DFT results

Rh2CoSb in I4/mmm | r²SCAN | formation energy per atom: -0.25 eV/atom